Calculated properties

With r2SCAN+rVV10, we obtain for MoS$_2$ (2H polytype, P63/mmc) containing 5.8×10²⁰ Br atoms per cm³ on 1.56% of its S lattice sites (bulk layered crystal, periodic array of neutral dopants, at the undoped r2SCAN+rVV10 lattice, site symmetry m) (remark: not checked against measurements; another form is close in energy, and other methods may prefer it) an average bond length around Br of 2.664 angstrom, a shortest bond length around Br of 2.607 angstrom, a max. Br NN distance of 2.779 angstrom, a distance of Br from the ideal lattice position of 0.33 angstrom, a mag. moment/dopant of 0.99 Bohr magnetons and a mean NN distance d$_{NN}$ of the replaced atom (undoped host) of 2.405 angstrom.